Simulation summary

According to vdW-DF-cx, PbCdI4 (P2/m) has a D_calc of 5.95 g/cm3 and an energy relative to competing phases of 13 meV atom⁻¹.
At the r²SCAN+U level, NiScO3 (R3) shows a D_calc of 4.92 g/cm3 and an energy relative to competing phases of 75 meV atom⁻¹.
According to r²SCAN+D4, LiBiSeBr2 (Cmc2_1) has a D_calc of 5.80 g/cm3.
At the r2SCAN level, Cs2NaLi5S4 (Cm) shows a D_calc of 2.68 g/cm3, an energy relative to competing phases of 39 meV atom⁻¹ and an energy of cohesion of 3.23 eV/atom.